r2SCAN gives GdIn3O6 (space group Ia-3) a ΔHf of -2.26 eV per atom.
r²SCANh gives YHS (space group P63/mmc) a ΔHf of -1.80 eV per atom.
r2SCAN gives orthorhombic magnesium germanium nitride (space group Pna21) a ΔHf of -0.73 eV per atom.
r2SCAN predicts that BaRuO4 (space group Pnma) has a ΔHf of -1.79 eV per atom.
r²SCAN+rVV10 predicts that Cd2InBi5 (space group Cm) has a ΔHf of 0.10 eV per atom.
r2SCAN gives Li2Ni3Co3TiO9 (space group P31m) a ΔHf of -1.69 eV per atom.
r2SCAN gives CaNiC (space group P42/mmc) a ΔHf of -0.04 eV per atom.
r²SCAN+rVV10 predicts that Sm6Ni20As13 (space group P-6) has a ΔHf of -0.76 eV per atom.
r2SCAN predicts that YAlN2 (space group P3121) has a ΔHf of -1.65 eV per atom.
r2SCAN predicts that BaCdOS (space group Cmcm) has a ΔHf of -1.84 eV per atom.
r2SCAN predicts that Ca2MgN2 (space group P21/c) has a ΔHf of -0.91 eV per atom.
r2SCAN gives Cu2BeSiSe4 (space group Pmn21) a ΔHf of -0.49 eV per atom.
Measurements on PbS (Fm-3m) find a formation enthalpy of -100 kJ/mol (298 K). optB86b-vdW gives PbS (lead sulphide) (space group P4/ncc) a ΔHf of -0.55 eV per atom.
r²SCAN+rVV10 predicts that Zn2SnAs2I2 (space group P-4m2) has a ΔHf of -0.43 eV per atom.
r2SCAN gives breathing pyrochlore CuInCr4S8 a ΔHf of -0.99 eV per atom.
r2SCAN gives W2ReB6 (space group Cmcm) a ΔHf of -0.39 eV per atom.
r2SCAN predicts that ordered Hf1.5Zr0.5NbAl (space group Pmmm) has a ΔHf of -0.23 eV per atom.
r²SCAN+rVV10 gives LiGe3Te4 (space group Pm-3m) a ΔHf of -0.20 eV per atom.
r²SCAN+rVV10 predicts that LiAg3Sc4S8 (space group R-3m) has a ΔHf of -1.56 eV per atom.
r2SCAN gives Cd2Si2As3P (space group C2) a ΔHf of -0.22 eV per atom.
r²SCAN+rVV10 predicts that AgZnAuSiTe4 (space group I-4) has a ΔHf of -0.16 eV per atom.
Experimentally, CuO (monoclinic, C2/c) has a formation enthalpy of -157.3 kJ/mol. r²SCAN+U predicts that CuO (space group C2/c) has a ΔHf of -0.81 eV per atom.
PBEsol predicts that BaBe4As3 (space group P4/mmm) has a ΔHf of -0.32 eV per atom.
Experimentally, Cr5B3 (I4/mcm) has a formation enthalpy of -248.9 kJ/mol (tetragonal, 298 K). r2SCAN predicts that Cr5B3 (space group I4/mcm) has a ΔHf of -0.28 eV per atom.
r2SCAN gives NdAsSe (space group Pnma) a ΔHf of -1.67 eV per atom.
r²SCAN+rVV10 gives Ba2SrLaZr2Ti2N8 (space group P4mm) a ΔHf of -1.59 eV per atom.
r2SCAN gives Re2Mn3Si (space group P63/mmc) a ΔHf of -0.15 eV per atom.
PBEsol gives Hf5Mo3O (space group P4/mmm) a ΔHf of -0.57 eV per atom.
r²SCAN+U gives Na2Ta4O11 (space group R-3c) a ΔHf of -3.09 eV per atom.
r²SCAN+U gives Nb2VO6 (space group P42/mnm) a ΔHf of -2.87 eV per atom.
r2SCAN gives Cs3ScSi2O6F2 (space group P-3m1) a ΔHf of -3.01 eV per atom.
r²SCAN+rVV10 gives LiMgSb (space group P4/nmm) a ΔHf of -0.59 eV per atom.